Computed values

crystal  symmetry  functional  theoretical E_gap [eV]
Mg₂Pb₄S₅Se  #25  optB88-vdW+U  0.68